Calculated properties

Mo in place of one Si atom 1.6 Å below the Ni/Si-terminated NiSi(010) surface, axes b < a < c by RPBE on rescaled rev-vdW-DF2 geometries (remark: the same calculation in rev-vdW-DF2 missed its lab check on pure metals; a host atom moved far off its site; metastable, as a structure with a displaced host atom lies lower) => substitution energy (Mo taken from solid Mo, Si returned to solid Si) 1.54 eV, segregation energy (from the like site 5.0 Å deep, negative if this site is favored) -1.27 eV
the aqueous cleavage of the Si-N bond of Si(NH2)(OH)2-N(SiH3)2 (a cluster model of silicon nitride) by F⁻ with NH4⁺, 3 further explicit waters, etchant at 1 mol/L, its parts already together, associative path by PBE0-D3(BJ)/SMD//B3LYP-D4 (remark: this method missed its lab check; the change with temperature is unreliable; ωB97M-V's Si-N barriers are far below those from measured etch rates) => log10 of the Eyring rate per bond in s⁻¹ (80 °C, 1 mol/L of preassociated etchant) 4.2
addition VOCl₃(g) + CH₃OH(g) → V(CH₃O)(OH)Cl₃(g) by r2SCAN-D4//ωB97X-D3(BJ) (remark: not checked against measurements) => reaction enthalpy at 298 K 13.7 kJ/mol
substitutional nitrogen (N_O) with additional hydrogen near the a-HfO₂/a-In₂O₃ heterointerface, 2.3 Å from interface 1 on the amorphous In₂O₃ side by HSE06 (remark: one site in one model; the glass itself may hold the carrier; the passivant doesn't stay bonded at the defect; includes a wider rearrangement of the stack; its depth differs with its charge; this method missed its lab check) => transition level above valence band of amorphous In2O3 (+6/0) 1.85 eV
hydroxylated (101) face of α-cristobalite SiO₂ with 4.9 OH nm⁻² present as single silanols, band of the umbrella of CH3 bonded to O (3 modes per cell) at the reacting site before the step O-Hf(OMe)3* → O-HfH(OMe)2* + H2C=O (earlier: Hf(OMe)4 monomer binds at O-H and loses OMe as MeOH), in-plane cell area of 1.6 nm² by PBEsol (remark: not checked against measurements) => infrared intensity (per cell, field normal to the surface) 0.3 km/mol
Cu (space group Fm3̄m), substitutional Sc impurity by RPBE on r2SCAN geometries (remark: not checked against measurements) => solution energy (against bulk Sc) -0.22 eV
clean Au(111), ordered monolayer of the alcohol C8H18O (R-OH → RO* + ½ H2, R = octyl), areal density 4.58 nm⁻², 1-molecule supercell by rev-vdW-DF2 (remark: without the herringbone reconstruction) => number of gauche bonds in the tails 0 per cell, mean number of bonds to the surface 2 per molecule, mean bond length from the molecule's O to the surface's Au 2.28 Å
monoclinic ZrO₂ (space group P2₁/c), C interstitial, net spin moment: 0 μB for charge +2, 1 μB for charge +1 by r2SCAN (remark: one charge is never the lowest (negative U)) => mass-weighted displacement ΔQ between the charge states (+2/+1) 2.16 amu^½ Å, largest displacement of an atom between the charge states (+2/+1) 0.17 Å
anatase TiO₂(001) following replacement of oxygen by bromine on the bare surface, 5.5 O/nm² removed and 2 Br added per O, reaction O(surface) + 2 HBr(g) → 2 Br(surface) + H2O(g), surface area of 1.28 nm² per cell by HSE06//r2SCAN+rVV10 (remark: not checked against measurements; a rebuilt layer, which a real surface needn't reach; the starting surface has a lower form) => mean reaction energy (from zero up to this coverage) -1.07 eV, mean reaction energy (from 3.1 per nm² up to this coverage) -0.34 eV
non-crystalline In₂O₃, O atom (bonded to 4 In; 1.70 Å from the defect) at an O vacancy (charge +2; the missing O was bonded to 3 In; nearest metals In at 2.0 Å, In at 2.1 Å, In at 2.2 Å, In at 3.4 Å and In at 3.6 Å) by r2SCAN (remark: not checked against measurements; a learned potential made the glass; without the cell's charged background, about 0.2 eV higher per unit of positive charge; with the core hole its sign may differ) => initial-state O 1s binding-energy shift (relative to its element's mean in the defect-free film) 0.35 eV, initial-state O 1s binding-energy shift (relative to the same atom without the defect) 0.45 eV
AlAs(110) slab, otherwise clean, reaction PH2* → PH* + H* (decomposition of an adsorbed fragment; the group's H moves to a surface Al atom that is two bonds from its site, and its P atom bonds to a surface As atom that is three or more bonds from its site) at two bonded surface atoms (Al-PH2 and As-H), in-plane supercell area of 1.36 nm² by r2SCAN+rVV10 => change in the cell's outward dipole (with the products adsorbed, from the surface before the step) 0.06 e Å
HfO₂/GaN(0001), O atom (bonded to 1 N at 1.48 Å and 2 Hf at 2.35 to 2.40 Å; 1.5 Å from the defect's centre; 0.4 Å into the amorphous HfO2 from the interface at the N face (000-1) of GaN) at an N dangling bond (backed by three Ga) (charge +1; 0.9 Å into the GaN from the interface at the N face (000-1) of GaN) in a stack by HSE06 ΔSCF (remark: atoms' shifts narrowly missed their lab check; one small model of the interface; the defect has rebonded away from its first site) => core-level O 1s binding-energy shift (relative to the mean line inside the amorphous HfO2 without the defect) 1.31 eV
aqueous cleavage of the Ge-O bond of Ge(OH)3-OSiH3 (a cluster model of SiGe's oxide) by oxalic acid, 3 additional explicit water molecules, 1 M etchant, associative mechanism by ωB97M-V/C-PCM//B3LYP-D4 (remark: this method missed its lab check) => Gibbs energy of the third intermediate relative to the separated reactants (adduct, 25 °C) -0.7 kJ/mol, Gibbs energy of the fourth intermediate relative to the separated reactants (adduct, 25 °C) 7.1 kJ/mol, Gibbs energy of the fifth transition state relative to the separated reactants (H transfer, 25 °C) 34.2 kJ/mol, Gibbs energy of the fifth intermediate relative to the separated reactants (adduct, 25 °C) 26.9 kJ/mol, Gibbs energy of the sixth intermediate relative to the separated reactants (adduct, 25 °C) 42.9 kJ/mol, Gibbs energy of the seventh transition state relative to the separated reactants (Ge-O breaks, 25 °C) 41.5 kJ/mol
BN (space group F-43m), N on B's site, net spin 1 μB at charge -1 and 0 μB at charge -2, in a metastable form at charge -1 by DD-r2SCAN (remark: such barriers missed their lab check, and real ones can be far lower) => classical capture barrier from the configuration-coordinate curves (electron capture at charge -1) 0.08 eV, Marcus capture barrier (electron capture at charge -1) 0.14 eV
clean MgO(100) surface, surface Mg atom (bonded to 5 O, and to O of the adsorbate; 0.1 Å above the adsorbate-free surface's top heavy atom) beside intact adsorbed hexafluoroacetylacetone (enol), areal coverage of 0.71 per square nanometer by PBEsol ΔSCF on r2SCAN+rVV10 geometries (remark: its lab check passed, but had no case like this; its calibration, in a metal, may not carry over; at best metastable, as a reacted form is lower; a bond of the surface opens) => core-level Mg 2p3/2 binding energy (from the vacuum level of the adsorbate-free surface, calibrated to one measured line) 53.62 eV
antiparallel bilayer of CdI2-type ZnBr2 on SnSe2 sliding from AbC AcB to AbC BaC stacking, stacking written from the bottom layer up, anion sites capitalized, lattice mismatch fully accommodated by strain by r2SCAN+rVV10 (remark: not checked against measurements) => lattice constant 3.778 Å, biaxial strain of the SnSe2 layer -0.98 %, biaxial strain of the CdI2-type ZnBr2 layer 1.46 %, change in the electrostatic potential step (vacuum above minus below) -11.0 mV, switchable 2D polarization (half the magnitude of the change in the vertical dipole per area) 0.049 pC/m, interlayer binding energy (in AbC AcB stacking) 13.72 meV/Å²
monoclinic Ga₂O₃, native O interstitial, net spin moment: 1 μB for charge +1, 0 μB for charge 0 by HISS (remark: such values missed their lab check) => relaxation energy (charge +1, from the geometry of charge 0) 1.69 eV, Huang Rhys factor (charge +1, from the geometry of charge 0) 50, effective phonon energy (charge +1, along the +1/0 configuration coordinate) 30 meV, relaxation energy (charge 0, from the geometry of charge +1) 1.89 eV, Huang Rhys factor (charge 0, from the geometry of charge +1) 44, effective phonon energy (charge 0, along the +1/0 configuration coordinate) 39 meV
reaction Pt(CH3)3Cp(g) + 8 NH3(g) → Pt(s) + 8 HCN(g) + 15 H2(g) by r2SCAN+rVV10//rev-vdW-DF2 (remark: this method missed its lab check, putting depositions too far uphill) => electronic reaction energy 18.42 eV, reaction free energy with each gas at 1 bar (200 °C) 6.51 eV, reaction free energy with each gas at 1 bar (300 °C) 4.72 eV, reaction free energy with each gas at 1 bar (400 °C) 2.89 eV
hydroxylated m-HfO₂(001) (7.6 μ-OH per nm²), band of the antisymmetric Hf-O stretch of O bonded to three Hf (mixed with the symmetric Hf-O stretch of OH bonded to two Hf; the 3rd highest in wavenumber of 3 such; one mode per cell) at the reacting site after the step O-H* + HfCl4 → O-HfCl3* + HCl, in-plane cell area of 1.1 nm² by r2SCAN+rVV10 (remark: the product may have lower forms) => mean length of the stretching bonds 2.089 Å, Cartesian force constant between the bond's two atoms (along the bond) 6.3 eV/Å²
CuAl2 (space group I4/mcm), free-standing 1.12 nm thick (101) film, 18 atomic layers, both faces Al-terminated and cut 0.34 Å above the next Cu layer, with 4.3 F atoms/nm² adsorbed in an ordered layer on the top face by r2SCAN => height of F above the film's highest atom 1.44 Å, shortest distance from adsorbed F to Al 1.68 Å
bare wurtzite ZnO(101̄0), ordered monolayer of the thiol C11H25NS (R-SH → RS* + H*, R = 11-aminoundecyl, H* on a surface anion), areal density 2.98 nm⁻², 1-molecule supercell by rev-vdW-DF2 => number of gauche bonds in the tails 0 per cell, mean number of bonds to the surface 2 per molecule, mean bond length from the molecule's S to the surface's Zn 2.42 Å
bare AlAs (001) slab with a c(4×4)β surface reconstruction, neutral Ga atom on Al's site, A = 1.28 nm² per surface cell by r2SCAN+rVV10 => mean length of the Ga atom's bonds to the host (in the third atomic layer) 2.41 Å, mean length of the Ga atom's bonds to the host (in the fifth atomic layer) 2.45 Å, mean length of the Ga atom's bonds to the host (in the seventh atomic layer) 2.46 Å, mean length of the Ga atom's bonds to the host (in the ninth atomic layer) 2.46 Å
wurtzite AlN with 8.33% Li and 8.33% V on the cation sublattice, stress-free, single Al₄₀Li₄V₄N₄₈ special quasirandom structure, lowest-barrier path found without constraints for polarization reversal in 48 formula units by HSE06 on r2SCAN+rVV10 geometries (remark: not checked against measurements; a structure wasn't relaxed in its final electronic state; a structure has almost no gap, so the k-mesh may be too coarse; an electronic state is unsure) => switching barrier 67.7 meV per formula unit
dissociation of adsorbed CH₃OH to adsorbed CH₂OH and H on Mo(321) with 1.8 preadsorbed acetylacetonate ligands per nm², 1.67 nm² cell, acac: acetylacetonate by rev-vdW-DF2 (remark: this method missed its lab check on clean surfaces' barriers; the layer has a lower arrangement that the search missed; the clean surface's cell may differ in width) => energy of the transition state less that on the clean surface, both relative to the gas 0.02 eV
monoclinic-phase HfO₂(001) capacitor with Ti₃AlC(001) electrodes, Ti atom (bonded to 1 H at 1.81 Å, 1 C at 2.16 Å and 3 Al at 2.67 to 2.83 Å; bonded to the added H; in the electrode's outer plane) at H on O's site (1.6 Å into the monoclinic HfO2(001) from the electrode's outer plane) in a stack by PBEsol ΔSCF on r2SCAN geometries (remark: atoms' shifts narrowly missed their lab check; one small model of the interface; the stack's own moments are left out) => core-level Ti 2p3/2 binding energy (from the Fermi level, calibrated to one measured line) 454.78 eV, core-level Ti 2p binding-energy shift (relative to the mean line inside the electrode without the defect) 0.19 eV, initial-state part of the Ti 2p shift (relative to the mean line inside the electrode without the defect) 0.26 eV, final-state (screening) part of the Ti 2p shift (relative to the mean line inside the electrode without the defect) -0.07 eV
gaseous Pt(NH2)2F4 by PW6B95-D3(BJ)//ωB97X-D3(BJ) (remark: spin-contaminated; a species has a lower, rearranged form) => energy of the triplet relative to the singlet 7.0 kJ/mol
ZrHfO₄ (space group Pc), C-Y pair (C_{O}–Y_{Hf}), polar orthorhombic phase, Hf and Zr in alternate (001) planes, charge 0, spin 1/2, on the O site with 2 Hf and 2 Zr at a mean 2.19 Å, about C1 symmetry, nucleus: Zr with 7 O at 1.99 to 2.28 Å, 4.54 Å from the atom with the most spin by r2SCAN on HSE06 geometries (remark: this charge is never the stable one) => net spin on the atom (in its Voronoi cell) 0.005 electrons
Ru substituting for Sc at the coincidence interface of Al3Sc(111) with Ru(0001), 1 solute per 0.87 nm², 3:13 surface unit cell match, twist angle 16.1°, Ru strain 2.7% and 2.7% by r2SCAN (remark: not checked against measurements; an idealized interface, with no sites tried inside the Ru) => segregation energy from a substitutional site in bulk Al3Sc (negative if bound) (most stable site) -1.37 eV
the gas-phase ligand exchange MoHF5 + SiH4 → MoH2F4 + SiH3F by CCSD(T)//ωB97X-D3(BJ) (remark: not checked against measurements; a species has a lower, rearranged form) => reaction enthalpy at 298 K -81.8 kJ/mol
SiH₂Cl₂* → SiHCl₂* + H* over RuSi(110) in the CsCl structure type, Ru/Si-terminated, carrying 6.2 CO/nm², in-plane cell area 0.97 nm² by harmonic transition-state theory on RPBE//rev-vdW-DF2 => log10 of the backward rate constant in s⁻¹ (300 °C, per site at unit coverages) 4.5, log10 of the reaction probability per collision from the gas (300 °C, if the layer doesn't block it) -12.7
splitting of surface-bound MoCl₄ into adsorbed MoCl₃ and one chlorine adatom on the silicon-terminated (110) face of Mo₃Si precovered with 14.8 hydrogen atoms per square nanometer, in-plane cell area 1.35 nm² by r2SCAN+rVV10//rev-vdW-DF2 (remark: the same calculation in rev-vdW-DF2 missed its lab check on clean surfaces' barriers; an adsorbed state may be short-lived; the saddle has no imaginary mode on a rigid slab; the layer rearranges into a higher form than its reference, and a lower one may exist) => activation barrier from the adsorbed reactant 0.59 eV
TiSi (space group Pnma), Pt diffusion via vacancies, Si-site substitution plus Si vacancy, b < c < a cell convention, element-rich limits at the elemental phases or spontaneous vacancy onset, ignoring other compounds by optB86b-vdW on r2SCAN geometries (remark: the same calculation in r2SCAN missed its lab check; an upper bound; diffusion in real samples may be far faster) => activation energy of diffusion with equilibrium vacancies (Ti-rich) 3.96 eV, activation energy of diffusion with equilibrium vacancies (Si-rich) 5.51 eV